{"compound": "the gas-phase protolysis Nb(CH3)3Cl2 + HI → Nb(CH3)3ClI + HCl", "method": "PW6B95-D3(BJ)//ωB97X-D3(BJ)", "remark": "the same calculation in ωB97M-V missed its lab check on transition metals' reaction enthalpies", "reaction enthalpy at 298 K [kJ/mol]": 15.8}
{"compound": "gaseous MoH3", "system": "name: molybdenum trihydride", "method": "G0W0@ωB97X-D3(BJ)//ωB97X-D3(BJ)", "remark": "not checked against measurements", "binding energy of occupied level 1 (counted from the highest, with levels of like energy grouped) [eV]": 9.0, "binding energy of occupied level 2 (counted from the highest, with levels of like energy grouped) [eV]": 9.2, "binding energy of occupied level 3 (counted from the highest, with levels of like energy grouped) [eV]": 11.0, "binding energy of occupied level 4 (counted from the highest, with levels of like energy grouped) [eV]": 11.4, "binding energy of occupied level 5 (counted from the highest, with levels of like energy grouped) [eV]": 11.4, "binding energy of occupied level 6 (counted from the highest, with levels of like energy grouped) [eV]": 11.7}
{"compound": "diamond (C)", "system": "N_C-As_C pair, charge +1, spin 1/2, about Cs symmetry, nucleus: C with 4 C at 1.53 to 1.55 Å, 2.33 Å from the atom with the most spin, mean of 2 alike", "method": "DD-PBE0 on HSE06 geometries", "isotropic ¹³C hyperfine coupling a [MHz]": 39.2, "axial ¹³C hyperfine coupling b (A∥ = a + 2b) [MHz]": 3.75, "net spin on the atom (in its Voronoi cell) [electrons]": 0.034}
{"compound": "vapor-phase conversion of TaH3F2 and BH3 into TaH4F and BH2F by exchange of ligands", "method": "collision-limit rate theory on r2SCAN-D4//ωB97X-D3(BJ)", "remark": "not checked against measurements; no saddle was found, and the real rate may be far lower; the pair may be trapped as a complex", "log10 of an upper bound on the rate constant in cm³ molecule⁻¹ s⁻¹ (100 °C, high-pressure limit)": -20.5, "log10 of an upper bound on the rate constant in cm³ molecule⁻¹ s⁻¹ (200 °C, high-pressure limit)": -17.8, "log10 of an upper bound on the rate constant in cm³ molecule⁻¹ s⁻¹ (300 °C, high-pressure limit)": -16.1, "log10 of an upper bound on the rate constant in cm³ molecule⁻¹ s⁻¹ (400 °C, high-pressure limit)": -14.8}
{"compound": "Ru(acac)3(ads) on Ru(0001) at a precoverage of 13.2 Al nm⁻²", "system": "1.59 nm² cell, acac: acetylacetonate", "method": "optB88-vdW//rev-vdW-DF2", "remark": "the same calculation in rev-vdW-DF2 missed its lab check on clean surfaces; the surface itself rearranges; the search may have missed a lower arrangement of the layer", "adsorption energy (negative if bound) [eV]": -2.89, "change in adsorption energy from the clean surface (positive if weaker) [eV]": 0.19}
{"compound": "bixbyite In2O3", "space_group": "Ia-3", "system": "point defect Cr_In, charge +2, spin 1/2, on the In site with 6 O at a mean 2.19 Å, about C2 symmetry, nucleus: Cr with 6 O at 1.73 to 2.24 Å, part of the defect and with the most spin", "method": "HSE06", "net spin on the atom (in its Voronoi cell) [electrons]": 1.172, "net s spin on the atom (in its PAW sphere) [electrons]": 0.011, "net p spin on the atom (in its PAW sphere) [electrons]": 0.009, "net d spin on the atom (in its PAW sphere) [electrons]": 1.158}
{"compound": "amorphous gallium-zinc oxide (2:1 Ga:Zn)", "system": "O atom (bonded to 1 Ga and 2 Zn; 2.50 Å from the defect) at an O vacancy holding two H (charge 0; as two H on metals; the missing O was bonded to 2 Ga and 2 Zn; nearest metals Ga at 2.2 Å, Ga at 2.4 Å, Zn at 2.5 Å, Zn at 2.6 Å and Ga at 3.6 Å)", "method": "r2SCAN", "remark": "not checked against measurements; a learned potential made the glass; with the core hole its sign may differ", "initial-state O 1s binding-energy shift (relative to its element's mean in the defect-free film) [eV]": -0.69, "initial-state O 1s binding-energy shift (relative to the same atom without the defect) [eV]": -0.39}
{"compound": "Ga at the Σ3 (112)[1-10] symmetric tilt grain boundary in fcc Cu", "system": "one solute atom per 0.63 nm²", "method": "RPBE", "remark": "the same calculation in r2SCAN missed its lab check", "segregation energy from a substitutional site in bulk Cu (negative if bound) (most stable site) [eV]": -0.04}
{"compound": "the reaction CHNH* → HCN* + H* on Al/Cu-terminated η2-CuAl(001) (axes b < c < a)", "method": "harmonic transition-state theory on optB88-vdW//rev-vdW-DF2", "remark": "the same calculation in rev-vdW-DF2 missed its lab check on barriers", "log10 of the forward rate constant in s⁻¹ (200 °C)": -2.8, "log10 of the forward rate constant in s⁻¹ (300 °C)": 0.0, "log10 of the forward rate constant in s⁻¹ (400 °C)": 2.0, "log10 of the backward rate constant in s⁻¹ (300 °C, per site at unit coverages)": 3.2}
{"compound": "wurtzite GaN", "system": "Zn_Ga-Al_Ga pair, spin magnetic moments of 1 and 0 μB in charge states 0 and -1, respectively", "method": "r2SCAN", "remark": "depends on the cell's size; such values missed their lab check", "emission width at 0 K (electron capture at charge 0) [eV]": 0.29}
{"compound": "3-monolayer-thick WSe2 film stacked as AbA BaB AbA", "system": "site letters run upward through the stack, cations lowercase and anions uppercase", "method": "rev-vdW-DF2", "remark": "not checked against measurements; sensitive to the choice of valence shells", "interlayer binding energy (per interface) [meV/Å²]": 23.03}
{"compound": "gaseous B(NH2)(NHtBu)2", "system": "name: aminobis(tert-butylamino)borane", "method": "binary-encounter-Bethe (BEB) theory on Hartree-Fock orbitals with an ωB97M-V threshold", "remark": "not checked against measurements", "total electron-impact ionization cross section at 8 eV [Å²]": 0.00425, "total electron-impact ionization cross section at 10 eV [Å²]": 0.400, "total electron-impact ionization cross section at 12 eV [Å²]": 0.997, "total electron-impact ionization cross section at 15 eV [Å²]": 3.13, "total electron-impact ionization cross section at 20 eV [Å²]": 9.32, "total electron-impact ionization cross section at 30 eV [Å²]": 19.0}
{"compound": "clean Si(001)-2×1", "system": "reaction Si4H10(g) → Si2H5* + Si2H5* (dissociative adsorption; the two halves go to the two atoms of one dimer) at whichever two nearby dimer atoms give the lowest path (bare Si and bare Si), 2.36 nm² cell", "method": "transition-state theory on rev-vdW-DF2//r2SCAN+rVV10", "remark": "r2SCAN+rVV10 missed its lab check on barriers", "log10 of the rate constant of crossing the barrier in s⁻¹ (from the adsorbed state, 800 °C)": 10.4, "log10 of the rate constant of crossing the barrier in s⁻¹ (from the adsorbed state, 1000 °C)": 10.7}
{"compound": "HfO2(001) (monoclinic, fluorinated, bridging F: 7.6 nm⁻²)", "system": "C atom (bonded to 2 O and C) of intact adsorbed acetic acid, adsorbate coverage of 0.95 per nm²", "method": "r2SCAN ΔSCF on r2SCAN+rVV10 geometries", "remark": "not checked against measurements; one of several forms of this termination; the surface is metastable, as it has a lower form; less sure, as electrons probably drifted into a level that the hole pulls down", "core-level C 1s binding-energy shift (relative to C bonded to 2 O and C in gaseous AcOH) [eV]": 0.01, "final-state (screening) part of the C 1s shift (relative to C bonded to 2 O and C in gaseous AcOH) [eV]": -1.61}
{"compound": "alpha-quartz SiO2", "system": "Cu_i-Sn_Si pair, charge +2, spin 1/2, about C1 symmetry, nucleus: O with 2 Si at 1.62 to 1.65 Å, 2.58 Å from the atom with the most spin", "method": "HSE06", "isotropic ¹⁷O hyperfine coupling a [MHz]": -8.54, "axial ¹⁷O hyperfine coupling b (A∥ = a + 2b) [MHz]": -2.31, "quadrupole coupling eQVzz/h of ¹⁷O [MHz]": -4.89, "field-gradient asymmetry η": 0.73, "net spin on the atom (in its Voronoi cell) [electrons]": 0.010, "net s spin on the atom (in its PAW sphere) [electrons]": 0.001}
{"compound": "gaseous W(CO)3(NH3)", "system": "name: amminetricarbonyltungsten", "method": "binary-encounter-Bethe (BEB) theory on G0W0 levels//ωB97X-D3(BJ)", "remark": "not checked against measurements", "electron-impact ionization rate coefficient (Maxwellian electrons, kT = 2 eV) [m³/s]": 1.9e-15, "electron-impact ionization rate coefficient (Maxwellian electrons, kT = 3 eV) [m³/s]": 9.2e-15, "electron-impact ionization rate coefficient (Maxwellian electrons, kT = 5 eV) [m³/s]": 4e-14, "electron-impact ionization rate coefficient (Maxwellian electrons, kT = 10 eV) [m³/s]": 1.6e-13}
{"compound": "O vacancy next to 2 substitutional N on 2 neighboring O sites, near the interface of amorphous HfO2 on amorphous SiO2", "system": "0.3 Å into the a-HfO2 from interface 1", "method": "TASK", "remark": "one site in one model; a metastable level in HSE06; involves a charge at which two N have bonded as N2 or its anion; the defect moves or rebonds away from this site; a nearby site is lower; a lower state of another sort isn't counted; includes a wider rearrangement of the stack; an unsure charge correction; the same calculation in HSE06 missed its lab check", "transition level above valence band of amorphous HfO2 (+4/+3) [eV]": 3.99}
{"compound": "SiH2Cl2* → SiHCl2* + H* on Ni/Si-terminated NiSi(111) with 0.6 iPr-dad per nm²", "system": "1.54 nm² cell, iPr-dad: 1,4-diisopropyl-1,4-diazabutadiene", "method": "harmonic transition-state theory on optB88-vdW//rev-vdW-DF2", "remark": "the same calculation in rev-vdW-DF2 missed its lab check on clean surfaces' barriers", "log10 of the forward rate constant in s⁻¹ (200 °C)": 7.8, "log10 of the forward rate constant in s⁻¹ (300 °C)": 8.4, "log10 of the forward rate constant in s⁻¹ (400 °C)": 8.9, "log10 of the backward rate constant in s⁻¹ (300 °C, per site at unit coverages)": -2.7, "log10 of the reaction probability per collision from the gas (300 °C, if the layer doesn't block it)": -2.6}
{"compound": "zero-bias junction of w-Al0.67Sc0.33N(0001) with Ti-terminated TiN(111) on both sides", "system": "8 cation planes thick, ordered alloy with zigzag chains of the rarer cation, rock-salt TiN strained to fit the film, single domain, with Ga in place of all the outermost cations at its top interface, at the top electrode", "method": "PBEsol with a finer k-mesh on r2SCAN+rVV10 geometries", "remark": "the same calculation in r2SCAN+rVV10 missed its lab check; the electrode is strained by up to 5.6%; an interface reacted; carriers spilled into the film in r2SCAN+rVV10, so barriers and fields reflect a pinned band edge, not the interface; includes any change in the interface's bonding", "change in the electron barrier on polarization switching (pointing away from the electrode minus toward it) [eV]": -1.18}
{"compound": "amorphous In-Ga oxide (In:Ga = 3:1)", "system": "In atom (bonded to 6 O; 3.39 Å from the defect) at an O vacancy holding two H (charge 0; as two H on metals; the missing O was bonded to 3 In and 1 Ga; nearest metals In at 2.1 Å, Ga at 2.2 Å, In at 2.3 Å, In at 2.4 Å and In at 3.3 Å)", "method": "r2SCAN", "remark": "not checked against measurements; a learned potential made the glass; with the core hole its sign may differ", "initial-state In 1s binding-energy shift (relative to its element's mean in the defect-free film) [eV]": -0.41, "initial-state In 1s binding-energy shift (relative to the same atom without the defect) [eV]": 0.00}
{"compound": "wurtzite AlN", "system": "Y_Al-Be_Al pair, charge 0, spin 1/2, about C1 symmetry, nucleus: N with 1 Be at 1.79 Å and 3 Al at 1.88 to 1.89 Å, 2.61 Å from the atom with the most spin", "method": "HSE06", "net p spin on the atom (in its PAW sphere) [electrons]": 0.111}
{"compound": "EtCp-covered Ir(211) surface (1.6 ligands/nm²) with one O adatom added", "system": "1.82 nm² surface supercell", "method": "r2SCAN+rVV10//rev-vdW-DF2", "remark": "the same calculation in rev-vdW-DF2 missed its lab check on clean surfaces; the clean surface's cell may differ in width", "change in adsorption energy from the clean surface (positive if weaker) [eV]": -0.03}
{"compound": "hydroxylated (001) face of anatase-phase TiO2 bearing 4.7 terminal OH groups per square nanometer", "system": "N atom (bonded to 2 C and Hf; one of 2 alike) of intact adsorbed HfCp(NMe2)3, adsorbate coverage of 0.78 per nm²", "method": "PBEsol ΔSCF on r2SCAN+rVV10 geometries", "remark": "not checked against measurements; the real surface's full reconstruction is left out; at best metastable, as a reacted form is lower", "core-level N 1s binding-energy shift (relative to N bonded to 2 C and Hf in gaseous HfCp(NMe2)3, a mean over 3 such atoms) [eV]": 0.02}
{"compound": "SiH2(NHtBu)2 adsorbed on a free monolayer of WS2", "system": "adsorbed as the whole molecule, 0.72 per square nanometre", "method": "r2SCAN+rVV10", "remark": "not checked against measurements", "adsorption energy (negative if bound) [eV]": -0.65}